| Formula | System | Functional | Remark | Result |
|---|---|---|---|---|
| clean Cu(111) | reaction RuCp2 → C10H9Ru* + H* (by C-H scission; RuCp2 = bis(cyclopentadienyl)ruthenium) at a full inhibitor layer of pyridine (bound by pyridine → C5H4N* + ½ H2; 4.7 per nm²), less one molecule per cell,, cell footprint 1.48 nm², gas pressure set to 10 Pa | transition-state theory on r²SCAN+rVV10 | not checked against measurements; assumes that the H is carried off; with estimated vibrations | log10 of the net rate per site in s⁻¹, ignoring competing reactions (150 °C) -12.6; log10 of the net rate per site in s⁻¹, ignoring competing reactions (250 °C) -10.2; log10 of the net rate per site in s⁻¹, ignoring competing reactions (350 °C) -8.5 |
| clean Ru(0001) | reaction Ru(chd)(CO)3 → Ru(chd)(CO)2* + CO* (Ru(chd)(CO)3 = tricarbonyl(1,3-cyclohexadiene)ruthenium) at a full inhibitor layer of (dimethylamino)trimethylsilane (bound by SiMe3(NMe2) → SiC5H14N* + ½ H2; 1.9 per nm²), cell footprint 1.57 nm², gas pressure set to 10 Pa | transition-state theory on r²SCAN+rVV10 | not checked against measurements; from a constrained structure, not a true saddle; the inhibitors move aside, over an unknown barrier; the rate leaves out the wait in a deeper state, so may be far too fast; the top may be a constrained point on the way into the layer; with estimated vibrations | log10 of the prefactor of the reaction from the adsorbed state in s⁻¹ (250 °C) 12.0; log10 of the rate constant of the reaction from the adsorbed state in s⁻¹ (250 °C) 12.3; log10 of the reverse rate constant in s⁻¹ (250 °C) -13.2; log10 of the reaction probability per collision (250 °C) -1.9 |